First-principles data

compound & space group & case & functional & remark & result & expt. \\
\hline
MgCl2 & P42/mnm & - & PBEsol & - & theoretical E$_{g}$ 4.36 eV & MgCl2 (R-3m): band gap 9.2 eV \\
Mg$_{3}$CdZn$_{4}$O$_{8}$ & Pm, monoclinic & [001]–[010] shear strain: +4.5% & PBE & - & average electron effective mass 0.22 m_0 & - \\
GaAl$_{2}$As$_{2}$P & Cm, monoclinic & uniaxial strain ∥ [100]: +2.4% & HSE06@PBE & - & theoretical minimum direct band gap 2.166 eV & - \\
MgZnGe$_{2}$O$_{4}$ & Pm, monoclinic & - & PBE & - & formation energy from the elements -1.53 eV atom⁻¹ & - \\
Ga$_{2}$AlAs$_{3}$ & C222$_{1}$, orthorhombic & - & SevenNet-0 (machine-learned potential) & - & bulk modulus B$_{0}$ 61 GPa & - \\
GaAlAs2 & P3m1 & - & HSE06@PBE & - & theoretical minimum direct band gap 1.464 eV & - \\
SrCaPt3O8 & R3m & - & PBE & - & volume 14.1 A^3/atom & - \\
LaPd$_{2}$P$_{2}$ & I4/mmm, tetragonal & (001) biaxial strain, ε$_{∥}$ = +3.6%, ε$_{⊥}$ = 0 & PBEsol & - & near-Fermi-level density of states (DOS, window half-width ≈ 0.2 eV) 0.326 states/eV per atom; strain energy 36.72 meV atom⁻¹; mean biaxial stress (tension positive) 8.837 GPa & - \\
RuIr & P4/mmm, tetragonal & - & PBE & without LO-TO splitting & highest Γ-point phonon frequency 165 cm-1 & - \\
B1 zinc oxide & - & - & PBE & - & unit cell dimension a 4.338 Å; volumetric mass density 6.620 g/cc; average nearest-neighbor distance ⟨d$_{NN}$⟩ 2.169 Å & a = 4.28 Å (rock salt, high-pressure allotrope), density 6.91 g/cm³ (rock salt) \\
Al3AsBi2 & P3m1 & - & r2SCAN & - & formation energy from the elements -0.14 eV atom⁻¹ & - \\
TiMoTe$_{4}$ & P2$_{1}$/m, monoclinic & under biaxial strain of +3% in the (001) plane & PBE+D3(BJ) & - & volume 25.8 A^3/atom & - \\